First-principles data

According to PBE+D3(BJ), a sheet of 2H-SnS2 (P-3m1) (3 layers) has an electron affinity χ of 5.18 eV. As measured, SnS2 (P-3m1) has an electron affinity of 4.2 eV.

At the r2SCAN meta-GGA level, diamond cubic Si (Fd-3m) shows a highest Γ-point phonon frequency of the simulation cell of 518.0 cm⁻¹.

According to GGA-PBEsol, a neutral gallium antisite on the antimony site (GaSb) in GaBNSb (P3m1) (vs. pure elements, 36 atoms/cell) has an energy of formation of -0.52 eV.

At the DFT-LDA level, the (110) surface plane of PbTe (Fm-3m) (t_film = 18.1 Å) shows an average nearest-neighbor distance of 3.059 Å, a slab thickness between the outermost nuclei of 16.00 Å and a closest atom–atom distance of 3.019 Å.

At the GGA-PBEsol level, InAl3O6 (R3) shows a second-order elastic constant C44 of 104.2 GPa, a Poisson's ratio from the Hill-averaged bulk and shear moduli of 0.270, a speed of sound (longitudinal, polycrystalline) of 8.483 km/s, a S-wave velocity of the polycrystalline material of 4.762 km/s and a Debye temperature from elastic constants of 745.7 K.

According to HSE06 hybrid DFT, a freestanding sheet of SnGeSe2 has a calculated bandgap of 1.38 eV.

According to MACE-MPA-0 (machine-learned potential), the neutral oxygen vacancy (VO) (2-fold site) in a sheet of MgH4ZnO4 (vs. pure elements, 20 atoms/cell) has an energy of formation of 4.08 eV.

At the GGA-PBE level, the (100) surface plane of low cristobalite (SiO2) (t_film = 7.6 Å) shows an electron affinity χ of 2.49 eV. When SiO2 (amorphous) is measured, the electron affinity is 0.9 eV (298 K).

According to r2SCAN meta-GGA, a neutral boron interstitial defect (B_{i}) in VPt3 (Pm-3m) (32 atoms per supercell) has an average DOS within approximately ±0.4 eV of the Fermi level of 0.787 states/eV per atom, a spin polarization P close to the Fermi level of 66.99 %, a net μ_spin per cell of 12.3 μB and a highest spin moment of any atom of 1.812 μB.

At the DFT-LDA level, the (11-20) surface plane of ScInN2 (R-3m) (t_film = 11.5 Å) shows an ionisation energy of 4.23 eV.

According to GGA-PBEsol, WMoO6 (Pmm2) has a volume of 13.9 Å³/atom.

According to PBE0@PBE, the (010) surface plane of InGaN2 (Cm) (t_film = 5.0 Å) has an ionisation energy of 6.55 eV.